Compound & Space group & Functional & ⟨d⟩ from the Po site to its 6 NNs [Å] \\
\hline
HfPoSe$_{4}$ & P2/m & r2SCAN+rVV10 & 2.848 \\